DFT results

According to r2SCAN, HfNa2TeO6 [R-3] (remark: without LO-TO splitting) has a maximum zone-center phonon frequency (no LO-TO splitting) of 866 cm^-1.
At the r2SCAN level, VAlO4 [Cmcm] (lattice parameters set to ScVO4 values) (remark: without LO-TO splitting) shows a maximum zone-center phonon frequency (no LO-TO splitting) of 941 cm^-1.
According to PET-OMat-S (machine-learned potential), SrCaBr2 [R-3m] (+1.5% uniaxial strain along [1-100]) (remark: without LO-TO splitting) has a maximum zone-center phonon frequency (no LO-TO splitting) of 151 cm^-1.
At the rVV10 level, ZrHfS2Te2 [P-3m1] (biaxially strained by +1.5% in the (0001) plane, cell otherwise fixed) (remark: without LO-TO splitting) shows a maximum zone-center phonon frequency (no LO-TO splitting) of 283 cm^-1.